DFT results

When the dilute limit of Be doping in TiHfN2 (space group P4/mmm) is calculated with r2SCAN meta-GGA, the heat of solution of beryllium on the nitrogen sublattice is 1.58 eV, the enthalpy of solution of Be substituting for N at the solubility limit is 1.74 eV and the Be_N defect relaxation volume ΔV_rel is 5.4 Å^3.

When a dilute Be solute in TiMoN2 (space group Pmmn) is calculated with r2SCAN meta-GGA, the heat of solution of beryllium on the nitrogen sublattice is 3.50 eV, the enthalpy of solution of Be substituting for N at the solubility limit is 4.97 eV and the Be_N defect relaxation volume ΔV_rel is 4.4 Å^3.

When the dilute limit of Be doping in Ti3AlN4 (space group Pm-3m) is calculated with r2SCAN meta-GGA, the heat of solution of beryllium on the nitrogen sublattice is 2.14 eV, the enthalpy of solution of Be substituting for N at the solubility limit is 2.28 eV and the Be_N defect relaxation volume ΔV_rel is 5.0 Å^3.